Calculated properties

Task: estimate the MACE-MPA-0 (machine-learned potential) result for hexagonal Pt3Th (space group P63/mmc).
Answer: single-crystal elastic constant C44 44.80 GPa, Voigt-Reuss-Hill Poisson ratio ν_VRH 0.359, polycrystalline P-wave velocity 3.769 km/s, aggregate shear-wave velocity V_S 1.768 km/s and Debye characteristic temperature from elastic data 221.3 K

Q: What does r2SCAN meta-GGA give for the neutral nitrogen vacancy (V(N)) in trigonal In3NAsSb (space group P3m1) (24-atom cell, from the pure elements) (remark: doubtful: it includes the strain energy of another functional's geometry)?
A: The defect formation energy is -0.60 eV.

Task: estimate the DFT (PBEsol) result for an orthorhombic PdNiGe2(100) slab (space group Pmn21) (7.0 Å film).
Answer: surface energy σ 1.49 J/m²

Task: estimate the r2SCAN+D3(BJ)+SOC result for the (110) surface of zinc-blende GaAs (space group F-43m) (16.3 Å film).
Answer: ionization energy 5.12 eV
As measured, it has an ionisation energy of 5.56 eV (single crystal, (110) face, cleaved surface, photoelectric yield).

Q: What does r2SCAN meta-GGA give for monoclinic GaSc4YN6 (space group C2)?
A: The cell volume per atom is 11.7 Å3/atom.

Task: estimate the DFT (PBEsol) result for a cubic CoFeBeSi(110) slab (space group F-43m) (3.8 Å film) (remark: doubtful).
Answer: surface energy σ 3.02 J/m²

Q: What does r2SCAN meta-GGA give for a monoclinic zirconium titanate(010) slab (space group P21/m) (7.7 Å film)?
A: The average nearest-neighbor distance is 1.862 Å, the vertical distance between the film's topmost and bottommost nuclei is 6.241 Å and the shortest interatomic distance is 1.800 Å.

Q: What does r2SCAN+D3(BJ)-ATM give for tantalum incorporated on the zirconium sublattice (Ta(Zr)) in tetragonal Zr2SrBaO6 (space group I-42m) (1 in 8) (remark: doubtful)?
A: The total spin moment m_s of the cell is 0.259 μB and the max. atomic spin moment m_s is 0.037 μB.

Task: estimate the PET-OMAD-S (machine-learned potential) result for a trigonal calcium digermanide(11-20) slab (space group P-3m1) (14.2 Å film).
Answer: surface energy σ 0.73 J/m²

Q: What does DFT (PBEsol) give for a hexagonal WSiC2(11-20) slab (space group P63mc) (6.2 Å film)?
A: The average nearest-neighbor distance is 1.887 Å, the vertical distance between the film's topmost and bottommost nuclei is 4.760 Å and the shortest interatomic distance is 1.805 Å.

Q: What does SevenNet-0 (machine-learned potential) give for Cd5SeTe4 (space group R3m)?
A: The formation energy from the elements is -0.51 eV atom⁻¹.

Task: estimate the vdW-DF-C09 result for a FeB-type titanium monosilicide(001) slab (space group Pnma) (10.0 Å film) (remark: doubtful: it includes the strain energy of another functional's geometry).
Answer: surface energy σ 2.93 J/m²

Q: What does PET-OMat-S+D3(BJ) (machine-learned potential) give for an orthorhombic HgCd2STe2(010) slab (space group Imm2) (8.9 Å film)?
A: The surface energy σ is 0.34 J/m².

Task: estimate the PBE+D3(BJ) result for a monoclinic ZnMg3O4(010) slab (space group C2/m) (7.6 Å film).
Answer: computed energy band gap 1.19 eV

Q: What does PBE+D3(BJ) give for orthorhombic MoW2NbS8 (space group Pmm2)?
A: The DOS within ~0.4 eV of E_F is 0.228 states/eV per atom.

Task: estimate the DFT (PBE) result for a neutral Ga vacancy (site 3 of 4) in Ga4As3Sb (space group R3m) (32-atom cell).
Answer: average outward relaxation of the first-neighbor shell around the defect -0.197 Å and largest host-atom relaxation distance 0.251 Å

Task: estimate the DFT (PBEsol) result for an orthorhombic CdNa(010) slab (space group Pmmn) (13.1 Å film) (remark: doubtful).
Answer: DOS within ~0.2 eV of E_F 0.294 states/eV per atom

Q: What does vdW-DF2 give for the (0001) surface of ilmenite CdSnO3 (space group R-3) (15.0 Å film) (remark: doubtful: it includes the strain energy of another functional's geometry)?
A: The surface energy σ is 0.85 J/m².

Task: estimate the HSE06 hybrid DFT result for a trigonal CdMgAsCl(11-20) slab (space group P3m1) (4.4 Å film).
Answer: computed lowest direct bandgap 2.329 eV

Task: estimate the HSE06@PBE result for nitrogen incorporated on the oxygen sublattice (N(O)) (3-fold site) in orthorhombic Al2Rb2As2O7 (space group Imm2) (7.14% N).
Answer: computed E_LUMO − E_HOMO 2.592 eV and total spin moment m_s of the cell 1 μB

Q: What does DFT (PBEsol) give for the (10-11) surface of Nb2WMo2 (space group R-3m) (11.3 Å film)?
A: The average nearest-neighbor distance is 2.674 Å, the vertical distance between the film's topmost and bottommost nuclei is 10.27 Å and the shortest interatomic distance is 2.635 Å.

Task: estimate the AM05 result for an isolated sheet of Ga2InAl5Se8 (remark: doubtful: it includes the strain energy of another functional's geometry).
Answer: enthalpy of mixing from the two-dimensional end members In3GaSe4 and Al3GaSe4 of the same structure type -4.811 meV/atom

Q: What does PBEsol+D3(BJ) give for a (001) slab of strontianite (strontium carbonate) (4.2 Å film)?
A: The ionization energy is 4.69 eV.

Task: estimate the r2SCAN meta-GGA result for an orthorhombic disodium selenate(010) slab (space group Fddd) (10.4 Å film).
Answer: average nearest-neighbor distance 1.837 Å, vertical distance between the film's topmost and bottommost nuclei 9.594 Å and shortest interatomic distance 1.635 Å

Q: What does DFT (PBEsol) give for a neutral silver-on-gold antisite defect (Ag(Au)) in tetragonal silver tetrafluoroaurate (space group I4/mcm) (24-atom cell, from the pure elements)?
A: The defect formation energy is -0.21 eV.

Task: estimate the DFT (PBEsol) result for neutral interstitial nitrogen (N(i)) in hexagonal InTiZrC (space group P-6m2) (32-atom cell, from the pure elements).
Answer: defect formation energy -0.23 eV

Task: estimate the HSE06 hybrid DFT result for Ge (space group P43212).
Answer: computed energy band gap 0.77 eV

Q: What does MACE-MPA-0 (machine-learned potential) give for the neutral zirconium vacancy (V(Zr)) (site 2 of 2) in cubic AgZr3 (space group Pm-3m) (32-atom cell, Zr-rich)?
A: The defect formation energy is 1.49 eV.

Q: What does DFT (PBEsol) give for a rhombohedral Pb2SSe(11-20) slab (space group R-3m) (6.4 Å film) (remark: doubtful: the cell's symmetry or starting geometry may have kept it from a lower structure)?
A: The average nearest-neighbor distance is 2.890 Å, the vertical distance between the film's topmost and bottommost nuclei is 4.199 Å and the shortest interatomic distance is 2.854 Å.

Task: estimate the HSE06@PBE result for the (10-10) surface of wurtzite AlAs (space group P63mc) (3.5 Å film).
Answer: conduction band minimum below the vacuum level 2.85 eV
Measurements on AlAs (F-43m) find an electron affinity of 3.5 eV (approximate value).

Task: estimate the vdW-DF-cx result for an orthorhombic NbTaCTe(100) slab (space group Imm2) (4.8 Å film) (remark: doubtful: it includes the strain energy of another functional's geometry).
Answer: surface energy σ 1.49 J/m²

Q: What does DFT (PBE) give for indium incorporated on the lead sublattice (In(Pb)) (site 2 of 2) in trigonal SnCdPb4Te6 (space group P-3m1) (1 in 12) (remark: doubtful: the moment doesn't fit the electron count, so bands are partly filled on this k-mesh)?
A: The computed widest band gap in the vicinity of the Fermi level is 0.272 eV and the computed E_LUMO − E_HOMO is 0.000 eV.